Task: estimate the MACE-MPA-0 (machine-learned potential) result for Fe₃Co₂Pt₄Ni (Pmm2).
Answer: lowest ω_opt(Γ) (< 0 if imaginary) 42.60 1/cm

Task: estimate the PET-OMat-S (machine-learned potential) result for InAl₂NAs₂ (P3m1).
Answer: lowest ω_opt(Γ) (< 0 if imaginary) 53.04 1/cm

Task: estimate the DFT-PBEsol result for Hf2TaAu (P4/mmm).
Answer: lowest ω_opt(Γ) (< 0 if imaginary) 93.16 1/cm

Task: estimate the DFT-PBEsol result for TaNb₅Mo₆ (Immm).
Answer: lowest ω_opt(Γ) (< 0 if imaginary) 128.4 1/cm

Q: What does DFT-PBEsol give for Ca2Pd6Sb (C2/m)?
A: The lowest ω_opt(Γ) (< 0 if imaginary) is 64.51 1/cm.

Q: What does PET-OMat-S (machine-learned potential) give for SrNi₄P₂ (Cmmm)?
A: The lowest ω_opt(Γ) (< 0 if imaginary) is 90.12 1/cm.

Task: estimate the DFT-PBEsol result for Ba₃In₂Bi₄ (C2/m).
Answer: lowest ω_opt(Γ) (< 0 if imaginary) 20.96 1/cm

Task: estimate the MACE-MPA-0 (machine-learned potential) result for La3Ni3Ge2 (Cmcm).
Answer: lowest ω_opt(Γ) (< 0 if imaginary) 25.54 1/cm